Simulation summary

initially bare InP(110), after adsorbing 12.2 Cl per nm² (1.47 nm² cell) was studied in HSE06//r²SCAN+rVV10 (remark: a rebuilt layer, which a real surface needn't reach; r2SCAN+rVV10 missed its lab check on level shifts), where its E_VBM − E_vac for the upper half of the slab equals -7.42 eV and its lowest unoccupied eigenvalue of the upper half of the slab, aligned to the vacuum level equals -5.51 eV.
Within HSE06//r²SCAN+rVV10, Si(110), with one H on each top Si atom, after adsorbing 4.8 H per nm² (1.25 nm² cell) (remark: a rebuilt layer, which a real surface needn't reach; r2SCAN+rVV10 missed its lab check on level shifts) is found to have an E_VBM − E_vac for the upper half of the slab of -5.15 eV and a lowest unoccupied eigenvalue of the upper half of the slab, aligned to the vacuum level of -3.43 eV.
initially clean rutile TiO2(110) with 7.8 adsorbed HF molecules per nm² (surface area of 1.15 nm² per cell) was studied in r²SCAN+rVV10 (remark: a rebuilt layer, which a real surface needn't reach; sensitive to the slab's thickness), where its E_VBM − E_vac for the upper half of the slab equals -7.39 eV and its lowest unoccupied eigenvalue of the upper half of the slab, aligned to the vacuum level equals -5.00 eV.
Within HSE06//r²SCAN+rVV10, a rearranged form of α-cristobalite SiO2(101) with NH2, after replacing 4.9 NH2 per nm² by Cl (surface area of 1.63 nm² per cell) (remark: the surface is metastable, as it has a lower form) is found to have an E_VBM − E_vac for the upper half of the slab of -9.26 eV and a lowest unoccupied eigenvalue of the upper half of the slab, aligned to the vacuum level of -1.52 eV.
(010)-oriented β-Ga2O3 with a hydroxylated surface (5.8 terminal and 5.8 bridging OH/nm² before exchange) on which fluorine has displaced 11.6 OH/nm² (surface area of 1.37 nm² per cell) was studied in r²SCAN+rVV10 (remark: a rebuilt layer, which a real surface needn't reach), where its E_VBM − E_vac for the upper half of the slab equals -9.56 eV and its lowest unoccupied eigenvalue of the upper half of the slab, aligned to the vacuum level equals -6.11 eV.
initially bare amorphous HfO2, after replacing 5.0 O per nm² by 2 F each (1.20 nm² cell) was studied in r²SCAN+rVV10 (remark: a rebuilt layer, which a real surface needn't reach; one patch of a glass that a learned potential made), where its E_VBM − E_vac for the upper half of the slab equals -7.78 eV and its lowest unoccupied eigenvalue of the upper half of the slab, aligned to the vacuum level equals -3.36 eV.
Within HSE06//r²SCAN+rVV10, initially bare α-Al2O3(0001), after replacing 10.2 O per nm² by 2 F each (1.37 nm² cell) (remark: a rebuilt layer, which a real surface needn't reach) is found to have an E_VBM − E_vac for the upper half of the slab of -10.15 eV.
the reconstructed clean β-Si3N4(0001) surface after replacement of 2.0 N atoms per nm² with 3 F each (surface area of 1.50 nm² per cell) was studied in HSE06//r²SCAN+rVV10 (remark: a rebuilt layer, which a real surface needn't reach), where its E_VBM − E_vac for the upper half of the slab equals -7.99 eV and its lowest unoccupied eigenvalue of the upper half of the slab, aligned to the vacuum level equals -2.11 eV.
Within r²SCAN+rVV10, initially bare rutile SnO2(110), after replacing 0.8 O per nm² by 2 Cl each (1.29 nm² cell) (remark: sensitive to the slab's thickness) is found to have an E_VBM − E_vac for the upper half of the slab of -7.82 eV and a lowest unoccupied eigenvalue of the upper half of the slab, aligned to the vacuum level of -6.54 eV.
Within r²SCAN+rVV10, m-ZrO2(-111) with 4.5 bridging OH nm⁻², after F substitution of 0.8 OH nm⁻² (surface area of 1.33 nm² per cell) is found to have an E_VBM − E_vac for the upper half of the slab of -6.78 eV and a lowest unoccupied eigenvalue of the upper half of the slab, aligned to the vacuum level of -2.44 eV.
Within r²SCAN+rVV10, hydroxylated wurtzite ZnO(0001), with 5.6 bridging OH per nm², after replacing 0.9 OH per nm² by F (1.08 nm² cell) (remark: the polar slab has an unscreened field) is found to have an E_VBM − E_vac for the upper half of the slab of -4.67 eV and a lowest unoccupied eigenvalue of the upper half of the slab, aligned to the vacuum level of -3.06 eV.
AlN(10-10), with one F on each top Al and one H on each top N, after replacing 4.3 N per nm² by 3 F each (surface area of 0.93 nm² per cell) was studied in r²SCAN+rVV10 (remark: a rebuilt layer, which a real surface needn't reach), where its E_VBM − E_vac for the upper half of the slab equals -5.71 eV and its lowest unoccupied eigenvalue of the upper half of the slab, aligned to the vacuum level equals -2.20 eV.
hydroxylated bixbyite Y2O3(111), with 3.1 bridging OH per nm² (surface area of 1.94 nm² per cell) was studied in HSE06//r²SCAN+rVV10, where its E_VBM − E_vac for the upper half of the slab equals -5.78 eV and its lowest unoccupied eigenvalue of the upper half of the slab, aligned to the vacuum level equals -1.14 eV.
Within r²SCAN+rVV10, the initially bare amorphous InGaZnO4 surface after substitution of 2 Cl for each of 0.9 O atoms per nm² (surface area of 1.16 nm² per cell) (remark: one patch of a glass that a learned potential made) is found to have an E_VBM − E_vac for the upper half of the slab of -7.31 eV and a lowest unoccupied eigenvalue of the upper half of the slab, aligned to the vacuum level of -5.47 eV.
initially bare (100)-oriented MgO after a surface uptake of 8.5 × 10¹⁴ HF/cm² (surface area of 1.41 nm² per cell) was studied in HSE06//r²SCAN+rVV10 (remark: a rebuilt layer, which a real surface needn't reach), where its E_VBM − E_vac for the upper half of the slab equals -6.38 eV and its lowest unoccupied eigenvalue of the upper half of the slab, aligned to the vacuum level equals -0.93 eV.
F-adsorbed GaN(10-10) (θ = 12.2 F/nm², initially adsorbate-free surface) (surface area of 0.99 nm² per cell) was studied in r²SCAN+rVV10 (remark: a rebuilt layer, which a real surface needn't reach), where its E_VBM − E_vac for the upper half of the slab equals -6.65 eV and its lowest unoccupied eigenvalue of the upper half of the slab, aligned to the vacuum level equals -4.41 eV.